Relaxed structures from a DFT study of these cases:
- an O vacancy with added N near the interface of orthorhombic HfO2(100) on amorphous SiO2
- an O vacancy near the interface of orthorhombic HfO2(100) on amorphous SiO2

They can include metastable forms and reference structures, such as a clean host or a free molecule. Learned potentials proposed many of the starting structures, and made any amorphous part.

A periodic cell (Hf50NO173Si37, charge +1), relaxed in r2SCAN:
261
Lattice="11.2608 0 0 0.0512 11.2991 0 0 0 25.829" pbc="T T T"
O 11.148 10.242 0.046
O 6.707 1.081 0.135
O 2.859 6.016 0.127
O 4.928 7.661 0.206
O 9.271 1.904 0.3
O 0.342 6.766 0.29
O 7.238 8.859 0.269
O 4.855 4.144 0.424
O 2.444 10.924 0.392
Hf 2.407 1.856 0.943
Hf 9.07 4.114 0.946
Hf 1.086 4.962 0.941
Hf 3.539 9.28 1.037
Hf 11.243 8.576 1.166
Hf 5.887 2.794 1.346
Hf 4.606 5.887 1.259
Hf 6.801 10.699 1.255
Hf 10.426 0.626 1.45
Hf 8.194 7.385 1.381
O 4.222 1.609 1.792
O 8.755 10.722 1.76
O 10.861 3.7 1.859
O 6.545 6.193 1.858
O 1.846 8.428 1.872
O 7.673 3.33 2.419
O 2.02 3.411 2.434
O 5.301 10.079 2.391
O 0.943 1.116 2.49
O 9.882 7.919 2.535
O 3.216 5.588 2.647
O 8.854 5.601 2.572
O 4.15 7.901 2.629
O 6.47 1.03 2.727
O 11.004 10.201 2.681
O 0.716 6.133 2.943
O 5.293 3.991 3.043
O 7.475 8.646 2.986
O 9.773 1.628 3.145
O 3.004 10.7 3.073
Hf 4.584 0.535 3.6
Hf 0.265 2.863 3.62
Hf 7.024 5.116 3.626
Hf 2.413 7.326 3.591
Hf 9.238 9.683 3.698
Hf 5.628 8.587 3.942
Hf 7.921 1.823 4.021
Hf 3.421 4.079 4.003
Hf 10.26 6.302 4.002
Hf 1.249 10.871 4
O 3.467 1.979 4.486
O 10.293 4.239 4.53
O 5.795 6.519 4.468
O 1.245 8.776 4.5
O 8.059 11.066 4.531
O 9.532 8.103 5.041
O 5.041 10.343 5.018
O 0.5 1.335 5.11
O 7.276 3.58 5.056
O 2.739 5.835 5.103
O 1.667 3.574 5.216
O 8.423 5.836 5.197
O 3.921 8.079 5.232
O 6.156 1.317 5.314
O 10.66 10.384 5.272
O 4.652 4.273 5.723
O 0.155 6.537 5.729
O 6.917 8.815 5.683
O 9.119 2.031 5.797
O 2.414 11.075 5.774
Hf 4.557 6.355 6.249
Hf 0.077 8.636 6.246
Hf 2.293 1.834 6.292
Hf 9.058 4.102 6.271
Hf 6.835 10.874 6.261
Hf 5.84 2.898 6.641
Hf 1.367 5.165 6.631
Hf 8.086 7.43 6.571
Hf 3.628 9.661 6.59
Hf 10.346 0.672 6.658
O 6.396 6.243 7.102
O 1.909 8.504 7.115
O 4.123 1.74 7.168
O 10.892 3.988 7.176
O 8.653 10.833 7.188
O 9.865 7.975 7.636
O 5.389 10.229 7.627
O 7.615 3.451 7.713
O 3.147 5.681 7.679
O 0.858 1.189 7.79
O 8.749 5.699 7.816
O 4.264 7.97 7.838
O 11.039 10.208 7.822
O 1.994 3.43 7.884
O 6.524 1.167 7.955
O 7.504 8.567 8.335
O 5.245 3.969 8.402
O 0.755 6.251 8.361
O 3.054 10.753 8.382
O 9.757 1.78 8.496
Hf 9.217 9.72 8.845
Hf 4.742 0.641 8.897
Hf 0.181 3.004 8.924
Hf 6.918 5.232 8.878
Hf 2.498 7.45 8.86
Hf 10.152 6.443 9.172
Hf 1.245 10.819 9.214
Hf 7.885 1.962 9.343
Hf 3.417 4.096 9.297
Hf 5.673 8.679 9.27
O 5.655 6.584 9.674
O 1.215 8.79 9.659
O 10.224 4.366 9.821
O 3.515 1.972 9.876
O 8.259 11.231 10.012
O 2.725 5.873 10.232
O 9.542 8.186 10.235
O 5.123 10.444 10.218
O 10.683 10.387 10.348
O 0.474 1.416 10.427
O 7.243 3.737 10.38
O 8.355 5.993 10.391
O 3.864 8.198 10.536
O 6.116 1.467 10.588
O 1.638 3.604 10.562
O 4.608 4.289 11.033
O 11.257 6.601 10.991
O 6.917 8.906 10.967
O 2.332 10.881 11.086
O 8.976 2.202 11.241
Hf 4.435 6.405 11.424
Hf 0.096 8.676 11.443
Hf 2.442 1.576 11.53
Hf 8.951 4.299 11.497
Hf 6.634 10.911 11.64
Hf 9.713 0.33 11.656
Hf 1.235 5.317 11.793
N 0.356 1.396 11.926
Hf 8.18 7.563 11.853
Hf 5.894 3.054 12.078
O 6.338 6.338 12.16
O 1.795 8.255 12.288
O 10.821 4.017 12.391
Hf 3.343 9.473 12.36
O 8.309 10.876 12.646
O 3 5.801 12.816
O 9.858 8.172 12.879
O 10.887 10.345 12.947
O 3.532 0.924 13.021
Si 0.281 2.751 13.024
O 8.743 5.796 12.992
O 6.109 1.267 13.105
O 5.21 10.324 13.116
O 1.893 3.153 13.185
O 7.43 3.805 13.207
O 4.582 7.737 13.162
O 4.492 3.379 13.526
Si 6.058 7.198 13.58
O 7.26 8.225 13.568
O 0.772 5.832 13.717
Si 4.88 0.481 13.834
Si 10.278 9.278 14.027
Si 7.773 5.139 14.152
O 2.713 9.813 14.226
O 10.935 2.154 14.347
Si 2.24 6.081 14.303
Si 3.127 3.437 14.353
O 6.425 5.973 14.62
O 0.294 8.697 14.815
O 2.81 4.806 15.132
O 9.144 9.606 15.127
O 2.501 7.382 15.201
Si 1.855 8.879 15.221
O 4.846 0.661 15.448
O 2.886 2.266 15.439
O 8.647 4.938 15.488
O 0.317 0.177 15.908
Si 10.972 1.663 15.902
O 9.423 1.601 16.343
Si 4.118 1.81 16.381
O 9.392 7.337 16.407
O 5.036 3.153 16.557
Si 9.122 8.927 16.613
Si 9.367 5.757 16.709
O 1.751 9.475 16.747
O 0.525 2.695 16.85
O 10.813 5.075 16.953
Si 0.501 10.431 17.156
O 7.484 3.015 17.315
O 7.698 9.143 17.396
O 10.362 9.622 17.412
Si 8.734 2.107 17.715
Si 6.042 3.544 17.77
O 3.667 1.369 17.879
Si 11.131 3.776 17.884
O 8.655 5.503 18.124
O 6.113 5.114 18.179
O 0.689 0.08 18.458
O 9.832 3.007 18.503
O 8.249 0.832 18.559
Si 7.038 8.879 18.878
Si 7.361 5.773 19.025
O 5.58 2.682 19.057
O 0.776 4.216 19.139
O 5.425 8.978 19.157
O 7.344 7.353 19.27
Si 4.259 1.801 19.351
O 1.223 6.804 19.573
O 0.665 9.335 19.902
O 7.723 9.936 19.893
Si 8.455 0.043 19.951
Si 0.335 10.898 19.956
O 4.7 0.476 20.135
Si 1.158 5.327 20.241
O 10.046 11.082 20.248
O 3.311 2.619 20.396
O 3.086 8.539 20.394
O 7.495 5.048 20.457
Si 1.527 8.125 20.468
Si 4.678 8.685 20.585
O 2.627 5.058 20.837
O 1.063 0.412 21.096
O 7.944 0.982 21.14
O 5.082 4.37 21.171
O 5.257 7.361 21.319
Si 3.576 3.898 21.395
O 0.184 5.399 21.554
Si 4.69 0.106 21.717
Si 6.575 4.601 21.708
O 5.011 9.826 21.692
O 0.955 7.863 21.967
O 7.167 3.235 22.301
O 3.288 0.412 22.403
Si 7.236 1.638 22.399
Si 1.714 0.647 22.54
O 5.781 0.96 22.547
Si 0.417 6.523 22.722
O 6.491 5.726 22.875
Si 5.479 6.992 22.881
O 3.377 3.692 23
O 1.413 2.129 23.127
O 4.074 6.699 23.613
O 10.334 6.665 23.611
O 8.112 1.375 23.748
O 6.19 8.2 23.724
O 1.222 10.888 23.656
O 1.6 6.195 23.769
Si 2.525 2.857 24.102
Si 2.788 6.944 24.596
O 3.33 1.758 24.956
O 2.625 8.472 25.117
Si 7.912 1.913 25.236
Si 10.142 6.414 25.217
Si 5.873 8.688 25.211
Si 1.137 11.077 25.24
O 1.872 3.582 25.467
O 10.636 4.768 25.507
O 7.417 3.414 25.601
O 5.193 10.11 25.594
O 0.591 1.246 25.777
O 8.596 5.88 25.794
O 9.644 7.968 25.799

A periodic cell (Hf50NO173Si37, charge +1), relaxed in r2SCAN:
261
Lattice="11.2608 0 0 0.0512 11.2991 0 0 0 25.829" pbc="T T T"
O 9.635 7.973 0.012
O 11.158 10.222 0.028
O 6.697 1.073 0.145
O 2.868 6.012 0.177
O 4.935 7.631 0.209
O 9.261 1.905 0.32
O 0.329 6.755 0.338
O 7.23 8.832 0.266
O 4.835 4.119 0.438
O 2.445 10.907 0.389
Hf 2.405 1.83 0.94
Hf 1.083 4.946 0.949
Hf 9.072 4.107 0.956
Hf 3.539 9.272 1.064
Hf 11.245 8.573 1.181
Hf 6.798 10.678 1.244
Hf 4.614 5.866 1.281
Hf 10.422 0.6 1.431
Hf 5.87 2.776 1.362
Hf 8.19 7.37 1.4
O 8.75 10.684 1.749
O 4.219 1.57 1.791
O 10.865 3.671 1.847
O 6.553 6.159 1.873
O 1.848 8.406 1.889
O 7.673 3.3 2.429
O 2.018 3.374 2.442
O 5.319 10.035 2.397
O 0.946 1.071 2.455
O 8.859 5.569 2.574
O 4.154 7.859 2.631
O 9.892 7.883 2.551
O 6.466 0.992 2.724
O 3.228 5.546 2.667
O 10.993 10.175 2.673
O 0.726 6.082 2.952
O 7.479 8.6 3.004
O 3.016 10.647 3.037
O 9.765 1.593 3.125
O 5.293 3.951 3.055
Hf 4.592 0.488 3.596
Hf 0.263 2.814 3.605
Hf 7.031 5.07 3.633
Hf 2.416 7.277 3.596
Hf 9.236 9.638 3.702
Hf 5.626 8.538 3.947
Hf 7.916 1.785 4.008
Hf 3.413 4.03 4.005
Hf 10.267 6.257 4.001
Hf 1.258 10.813 3.971
O 3.473 1.927 4.47
O 10.292 4.19 4.519
O 5.793 6.47 4.474
O 1.234 8.715 4.494
O 8.06 11.026 4.534
O 0.498 1.258 5.028
O 9.523 8.048 5.04
O 5.038 10.291 5.023
O 7.265 3.53 5.055
O 2.727 5.779 5.111
O 1.661 3.507 5.218
O 8.425 5.78 5.193
O 3.914 8.027 5.227
O 6.139 1.267 5.305
O 10.665 10.308 5.256
O 4.641 4.217 5.726
O 0.155 6.472 5.733
O 6.904 8.761 5.691
O 2.435 11.006 5.733
O 9.113 1.986 5.768
Hf 4.552 6.296 6.24
Hf 0.076 8.562 6.243
Hf 2.285 1.76 6.261
Hf 9.064 4.042 6.26
Hf 6.818 10.824 6.262
Hf 10.311 0.592 6.595
Hf 5.82 2.84 6.636
Hf 1.354 5.08 6.637
Hf 8.076 7.369 6.559
Hf 3.63 9.605 6.594
O 6.388 6.168 7.097
O 1.917 8.457 7.113
O 4.098 1.697 7.193
O 10.884 3.927 7.169
O 8.631 10.737 7.169
O 0.82 1.094 7.6
O 9.855 7.889 7.612
O 7.595 3.398 7.699
O 3.152 5.591 7.674
O 5.391 10.162 7.658
O 8.737 5.62 7.807
O 4.277 7.904 7.828
O 10.992 10.128 7.818
O 6.486 1.108 7.938
O 1.979 3.337 7.915
O 0.768 6.195 8.348
O 7.497 8.473 8.338
O 9.723 1.706 8.425
O 5.236 3.894 8.428
O 3.058 10.731 8.372
Hf 2.529 7.333 8.834
Hf 9.193 9.638 8.849
Hf 4.708 0.591 8.928
Hf 0.176 2.83 8.913
Hf 6.903 5.189 8.884
Hf 10.154 6.333 9.121
Hf 1.206 10.758 9.138
Hf 7.858 1.932 9.28
Hf 3.416 3.979 9.321
Hf 5.674 8.636 9.273
O 1.252 8.678 9.616
O 5.642 6.542 9.67
O 10.291 4.296 9.833
O 8.272 11.199 9.934
O 3.51 1.892 9.986
O 0.574 1.186 10.12
O 2.702 5.755 10.237
O 9.594 8.059 10.185
O 5.105 10.391 10.274
O 7.244 3.707 10.384
O 8.37 5.946 10.372
O 10.704 10.235 10.388
O 3.864 8.123 10.524
O 6.155 1.429 10.587
O 1.599 3.439 10.599
O 7.008 8.917 10.928
O 4.629 4.265 11.045
O 11.256 6.457 11.028
O 9.032 2.21 11.071
O 2.249 10.774 11.078
Hf 0.207 8.466 11.331
Hf 4.433 6.345 11.436
Hf 9.806 0.417 11.467
Hf 2.166 1.479 11.494
Hf 8.985 4.259 11.46
Hf 6.694 10.922 11.646
Hf 1.198 5.094 11.818
Hf 8.252 7.588 11.822
Hf 5.888 3.03 12.083
O 6.392 6.383 12.109
O 1.837 8.259 12.328
Hf 3.403 9.486 12.259
O 10.774 3.725 12.489
O 8.424 11.048 12.577
O 9.912 8.746 12.736
N 0.127 1.101 12.757
O 2.932 5.751 12.781
O 3.475 0.882 12.913
O 8.839 5.858 12.953
O 6.075 1.259 13.101
O 5.239 10.315 13.079
O 1.801 3.096 13.237
O 7.477 3.845 13.159
O 4.607 7.684 13.157
O 11.061 11.011 13.171
Si 0.179 2.659 13.506
O 4.456 3.351 13.524
Si 6.115 7.219 13.535
O 7.321 8.259 13.526
O 0.702 5.738 13.7
Si 4.802 0.469 13.771
Si 10.314 9.684 14.025
Si 7.856 5.178 14.1
O 2.838 9.834 14.16
Si 3.088 3.416 14.346
Si 2.171 6.05 14.261
O 6.509 6.003 14.575
O 0.341 8.98 14.659
O 10.971 2.677 14.997
O 2.776 4.803 15.108
O 2.392 7.385 15.107
Si 1.911 8.935 15.103
O 9.191 9.79 15.169
O 4.775 0.663 15.389
O 8.745 4.984 15.423
O 2.815 2.266 15.454
O 0.403 0.295 16.04
Si 11.015 1.74 16.319
Si 4.087 1.811 16.345
O 9.52 7.397 16.295
O 4.996 3.171 16.464
Si 9.22 8.973 16.604
O 1.849 9.47 16.645
O 9.469 1.505 16.718
Si 9.418 5.817 16.655
O 10.798 5.051 17.039
O 7.447 3.125 17.22
Si 0.645 10.413 17.167
O 0.531 2.626 17.417
O 7.798 9.143 17.407
O 10.496 9.61 17.396
Si 5.986 3.637 17.663
O 3.679 1.387 17.856
Si 8.603 2.229 17.876
O 6.057 5.216 18.046
O 8.59 5.678 18.015
Si 11.019 3.861 18.137
O 1.039 11.188 18.528
O 9.628 3.2 18.687
O 7.89 1.083 18.75
Si 7.294 5.846 18.929
Si 7.06 8.935 18.874
O 5.515 2.834 18.979
O 5.445 9.107 19.158
Si 4.25 1.89 19.313
O 0.653 4.373 19.345
O 7.256 7.402 19.294
O 1.273 6.946 19.701
O 10 0.064 19.835
Si 8.414 0.133 19.947
O 7.806 9.965 19.87
Si 0.321 10.947 19.959
O 4.767 0.607 20.122
O 0.441 9.371 20.204
O 3.267 2.685 20.349
O 7.44 5.048 20.319
Si 1.163 5.474 20.372
O 3.042 8.818 20.385
Si 1.529 8.269 20.606
Si 4.657 8.832 20.577
O 2.631 5.128 20.919
O 0.927 0.507 21.138
O 5.075 4.353 21.172
O 8.049 0.841 21.326
O 5.125 7.46 21.309
Si 3.559 3.918 21.402
Si 6.586 4.622 21.622
Si 4.699 0.224 21.698
O 0.174 5.538 21.655
O 5.064 9.95 21.683
O 1.139 7.922 22.145
O 7.254 3.274 22.192
O 3.253 0.487 22.308
Si 7.26 1.685 22.416
Si 1.682 0.695 22.537
O 5.759 1.103 22.545
O 6.503 5.791 22.748
Si 0.463 6.609 22.838
Si 5.444 7.019 22.839
O 3.384 3.675 23.004
O 1.385 2.162 23.154
O 4.082 6.658 23.626
O 1.255 10.895 23.644
O 10.357 6.767 23.676
O 6.155 8.212 23.707
O 8.102 1.445 23.781
O 1.605 6.154 23.873
Si 2.526 2.857 24.113
Si 2.82 6.927 24.639
O 3.32 1.734 24.945
O 2.643 8.46 25.135
Si 5.863 8.666 25.21
Si 1.147 11.065 25.229
Si 7.896 1.928 25.273
Si 10.137 6.424 25.255
O 1.886 3.573 25.485
O 10.63 4.77 25.508
O 7.397 3.424 25.637
O 5.19 10.091 25.605
O 0.585 1.23 25.76
O 8.592 5.878 25.801

A periodic cell (Hf50NO173Si37, charge +2, net moment 1 μB), relaxed in r2SCAN:
261
Lattice="11.2608 0 0 0.0512 11.2991 0 0 0 25.829" pbc="T T T"
O 2.805 6.002 0.026
O 11.136 10.242 0.043
O 6.72 1.096 0.131
O 4.676 7.805 0.21
O 9.272 1.919 0.304
O 0.327 6.751 0.271
O 7.128 8.832 0.291
O 4.844 4.209 0.448
O 2.436 10.865 0.36
Hf 9.055 4.124 0.95
Hf 2.416 1.865 0.962
Hf 1.046 4.941 0.95
Hf 4.566 5.986 1.212
Hf 11.265 8.567 1.155
Hf 5.877 2.831 1.342
Hf 6.833 10.737 1.263
Hf 10.438 0.632 1.448
Hf 8.186 7.404 1.375
Hf 3.633 9.533 1.367
O 8.773 10.715 1.739
O 4.237 1.601 1.807
O 6.496 6.24 1.838
O 1.932 8.43 1.753
O 10.85 3.709 1.873
O 2.015 3.427 2.442
O 7.675 3.35 2.417
O 0.967 1.117 2.498
O 9.896 7.93 2.524
O 5.367 10.123 2.476
O 3.223 5.611 2.6
O 8.826 5.63 2.569
O 6.5 1.062 2.721
O 4.173 7.944 2.722
O 11.026 10.205 2.674
O 0.719 6.167 2.919
O 7.501 8.643 3.007
O 9.788 1.628 3.143
O 5.305 3.962 3.073
O 3.046 10.708 3.056
Hf 0.273 2.875 3.637
Hf 7.015 5.128 3.628
Hf 2.412 7.324 3.6
Hf 4.67 0.605 3.673
Hf 9.256 9.689 3.702
Hf 7.95 1.848 4.027
Hf 3.433 4.098 3.995
Hf 10.254 6.319 4
Hf 5.677 8.587 4.015
Hf 1.246 10.896 4.021
O 3.47 2.002 4.484
O 10.302 4.256 4.523
O 5.818 6.527 4.49
O 1.271 8.795 4.468
O 8.069 11.08 4.527
O 9.549 8.118 5.04
O 5.05 10.363 5.045
O 0.508 1.349 5.113
O 7.288 3.601 5.058
O 2.756 5.851 5.077
O 1.678 3.588 5.217
O 8.44 5.85 5.2
O 6.147 1.335 5.29
O 3.953 8.086 5.281
O 10.693 10.397 5.263
O 4.652 4.284 5.724
O 0.182 6.556 5.705
O 6.944 8.837 5.712
O 9.128 2.043 5.797
O 2.434 11.088 5.758
Hf 2.303 1.852 6.308
Hf 9.066 4.118 6.283
Hf 4.569 6.362 6.279
Hf 0.093 8.645 6.252
Hf 6.852 10.899 6.283
Hf 1.372 5.177 6.635
Hf 8.107 7.435 6.593
Hf 3.643 9.674 6.613
Hf 10.354 0.684 6.675
Hf 5.845 2.923 6.653
O 6.412 6.256 7.111
O 1.919 8.518 7.114
O 4.138 1.75 7.167
O 10.905 4.001 7.173
O 8.671 10.839 7.188
O 9.89 7.98 7.635
O 5.412 10.235 7.642
O 7.626 3.463 7.714
O 3.148 5.692 7.674
O 0.871 1.197 7.783
O 8.762 5.709 7.823
O 11.048 10.219 7.821
O 6.54 1.178 7.939
O 2.006 3.438 7.885
O 4.269 7.982 7.862
O 7.524 8.566 8.347
O 5.253 3.983 8.398
O 0.762 6.258 8.356
O 3.067 10.774 8.382
O 9.771 1.79 8.49
Hf 4.761 0.649 8.908
Hf 0.197 3.014 8.933
Hf 6.931 5.242 8.895
Hf 2.507 7.458 8.876
Hf 9.232 9.723 8.858
Hf 10.167 6.448 9.188
Hf 1.256 10.824 9.223
Hf 7.901 1.966 9.349
Hf 3.426 4.1 9.314
Hf 5.686 8.683 9.288
O 5.666 6.589 9.68
O 1.22 8.795 9.658
O 10.238 4.371 9.826
O 3.534 1.979 9.89
O 8.273 11.234 10.012
O 2.733 5.877 10.233
O 9.556 8.189 10.24
O 5.132 10.452 10.226
O 0.505 1.413 10.406
O 7.257 3.739 10.378
O 8.368 5.995 10.399
O 10.694 10.392 10.354
O 3.876 8.205 10.542
O 6.133 1.47 10.576
O 1.647 3.607 10.564
O 4.626 4.301 11.028
O 11.271 6.603 10.997
O 6.929 8.909 10.975
O 2.337 10.873 11.083
O 8.989 2.201 11.238
Hf 4.439 6.414 11.434
Hf 2.459 1.56 11.544
Hf 8.958 4.3 11.508
Hf 0.112 8.681 11.456
Hf 6.644 10.91 11.649
Hf 9.721 0.327 11.666
Hf 1.239 5.312 11.803
N 0.369 1.386 11.898
Hf 8.19 7.565 11.87
Hf 5.897 3.051 12.073
O 6.344 6.349 12.162
O 1.812 8.256 12.289
O 10.825 4.003 12.401
Hf 3.355 9.484 12.389
O 8.318 10.873 12.653
O 3.01 5.786 12.819
O 9.871 8.172 12.884
O 3.531 0.857 13.03
Si 0.279 2.724 13.017
O 8.744 5.791 13
O 10.903 10.342 12.954
O 6.106 1.261 13.093
O 5.244 10.305 13.133
O 1.888 3.119 13.195
O 7.426 3.803 13.202
O 4.584 7.737 13.169
O 4.472 3.339 13.499
Si 6.061 7.201 13.589
O 7.27 8.22 13.582
O 0.783 5.816 13.723
Si 4.896 0.462 13.844
Si 10.296 9.274 14.037
Si 7.765 5.134 14.155
O 10.921 2.073 14.311
Si 2.252 6.057 14.31
O 2.727 9.793 14.25
Si 3.124 3.406 14.357
O 6.415 5.965 14.618
O 0.309 8.677 14.814
O 2.818 4.778 15.133
O 9.167 9.616 15.136
O 2.517 7.354 15.207
Si 1.868 8.848 15.234
O 2.897 2.234 15.441
O 4.873 0.654 15.455
O 8.63 4.926 15.492
O 0.316 0.14 15.944
Si 10.957 1.617 15.881
O 9.408 1.572 16.323
Si 4.137 1.801 16.385
O 9.374 7.332 16.384
O 5.039 3.156 16.544
Si 9.124 8.921 16.615
Si 9.361 5.755 16.7
O 0.517 2.676 16.792
O 1.761 9.427 16.762
O 10.81 5.07 16.913
Si 0.514 10.381 17.179
O 7.486 3.027 17.293
O 7.701 9.157 17.391
O 10.372 9.579 17.434
Si 8.726 2.106 17.691
Si 6.048 3.566 17.749
Si 11.134 3.761 17.825
O 3.694 1.369 17.887
O 6.126 5.139 18.14
O 8.674 5.516 18.132
O 8.22 0.848 18.548
O 9.841 2.999 18.463
O 0.797 11.268 18.508
Si 7.035 8.897 18.87
Si 7.362 5.791 19.008
O 5.584 2.732 19.055
O 0.814 4.201 19.055
O 5.419 9.006 19.138
O 7.336 7.369 19.262
Si 4.282 1.825 19.351
O 1.231 6.799 19.562
Si 8.436 0.068 19.942
O 7.713 9.953 19.892
Si 0.318 10.863 20.003
O 4.746 0.515 20.148
O 0.579 9.289 20.111
Si 1.112 5.302 20.184
O 10.03 11.125 20.227
O 3.321 2.63 20.395
O 7.469 5.058 20.441
O 3.071 8.561 20.372
Si 1.535 8.082 20.512
Si 4.665 8.717 20.558
O 2.522 5.017 20.907
O 1.04 0.428 21.114
O 7.925 1.011 21.131
O 5.032 4.456 21.169
O 5.249 7.395 21.296
Si 3.553 3.901 21.406
O 11.283 5.366 21.411
Si 4.695 0.127 21.721
Si 6.542 4.632 21.689
O 4.984 9.843 21.683
O 1.09 7.681 22.036
O 7.095 3.254 22.292
O 3.288 0.439 22.397
Si 7.221 1.66 22.394
Si 1.712 0.656 22.543
O 5.789 0.941 22.586
Si 0.356 6.356 22.659
Si 5.445 7.001 22.847
O 6.495 5.771 22.858
O 3.418 3.646 23.017
O 1.409 2.127 23.158
O 4.012 6.588 23.489
O 1.516 5.764 23.641
O 10.329 6.625 23.597
O 8.124 1.427 23.736
O 1.235 10.879 23.657
O 6.018 8.224 23.771
Si 2.538 2.84 24.118
Si 2.669 6.635 24.369
O 2.213 8.199 24.733
O 3.34 1.746 24.984
Si 7.918 1.936 25.23
Si 10.125 6.412 25.208
Si 1.125 11.074 25.237
Si 5.734 8.746 25.255
O 1.886 3.564 25.498
O 10.615 4.756 25.51
O 7.407 3.431 25.607
O 5.146 10.199 25.697
O 0.603 1.243 25.791
O 8.584 5.891 25.794
O 9.639 7.979 25.79
